Calculated properties

(110) SrY4In5 surface (P4/mmm), 8.0 Å film
functional: HISS
density of states within about 0.2 eV of the Fermi level: 0.630 states/eV per atom

Ba2CuO3 (Immm), Ba-site Y, 10% Y
functional: r2SCAN
density of states within about 0.4 eV of the Fermi level: 0.173 states/eV per atom

Pb3O4 (Pbam), (100) surface, 17.0 Å film
functional: HSE06
calculated band gap: 2.21 eV
expt.: bulk Pb3O4 (red lead, P42/mbc): band gap = 2.14 eV

D022 tantalum trialuminide, Ta-site Re, 1 in 9
functional: HSE06
density of states within about 0.4 eV of the Fermi level: 0.180 states/eV per atom

ScAgW2O8 (I-4m2)
functional: HSE06
calculated band gap: 3.10 eV

Co4Pd (R-3m), (11-20) surface, 8.9 Å film
functional: HSEsol
remark: doubtful: it includes the strain energy of another functional's geometry
surface energy: 1.75 J/m2

NbCrTe5 (P21/m)
functional: PET-OMat-S (machine-learned potential)
bulk modulus: 20 GPa

Sr2SnS3 (C2/c), (100) surface, 12.6 Å film
functional: r2SCAN
electron affinity: 1.54 eV

RuNi3Al4 (P4/mmm), Fe substituting for Ni (next to 8 Al and 6 Ni), 1 in 12
functional: PBEsol
density of states within about 0.4 eV of the Fermi level: 0.445 states/eV per atom
spin polarisation near the Fermi level: 2.04 %
net spin moment of the cell: 0.615 μB
largest spin moment on one atom: 0.679 μB

YGaF6 (Fm-3m), (001) surface, 12.2 Å film
functional: HISS
remark: doubtful: it includes the strain energy of another functional's geometry
surface energy: 0.73 J/m2

Sr2Pd, film, in (001) orientation,, about 10 Å thick
functional: PBEsol
lattice constant a: 4.702 Å
lattice constant b: 8.237 Å
mean distance to the nearest neighbour: 3.065 Å
height between the outermost atoms: 9.045 Å

FeCoNi3 (Cm)
functional: PBEsol+DMFT
largest lasting moment of a d shell in the paramagnet: 2.346 μB
largest instantaneous moment of a d shell: 2.648 μB